amorphous In-Zn oxide (In:Zn = 1:2), O atom (bonded to 3 In; to 3 In and 1 Zn without the defect; 2.99 Å from the defect) at an O vacancy holding one H (charge -1; as H on metal; the missing O was bonded to 4 In; nearest metals In at 1.9 Å, In at 2.2 Å, In at 2.3 Å, In at 2.7 Å and Zn at 2.9 Å) by r2SCAN (remark: not checked against measurements; a learned potential made the glass; it may ionize in a larger cell; metals trap two of the electrons, and in HSE06 such forms are almost never as stable as charge +1; without the cell's charged background, about 0.2 eV higher per unit of positive charge; with the core hole its sign may differ) → initial-state contribution to the O 1s binding energy shift from the average over O atoms in the defect-free film -0.19 eV, initial-state O 1s core-level shift (CLS) from the same atom's binding energy in the pristine structure -0.30 eV
reaction Ru(C2H5)Cp(CO)2* → Ru(cyclo[CCHCHCHCH])(C2H5)(CO)2* + H* on Ru(10-15) precovered with 8.9 NH per nm², surface cell area 1.69 nm² by harmonic transition-state theory on r2SCAN+rVV10//rev-vdW-DF2 (remark: the same calculation in rev-vdW-DF2 missed its lab check on clean surfaces' barriers; may be too fast, as any rise to the separated fragments isn't counted) → log₁₀ of the forward rate constant k_f (s⁻¹) at 200 °C 3.7, log₁₀ of the forward rate constant k_f (s⁻¹) at 300 °C 5.4, log₁₀ of the forward rate constant k_f (s⁻¹) at 400 °C 6.7, log10(reaction probability per collision from the gas) at 300 °C, site blocking by the layer ignored 0.0